Calculated properties

Formula, System, Functional, Remark, Molecular adsorption energy (negative if bound) [eV]
clean Ru(0001), "H2O adsorbed on a full inhibitor layer of isopropanol (bound by iPrOH → C3H7O* + ½ H2; 3.8 per nm²), 1.57 nm² of surface per supercell", rev-vdW-DF2//r²SCAN+rVV10, r2SCAN+rVV10 missed its lab check on layers' densities and losses; includes a rearrangement of the surface, -0.49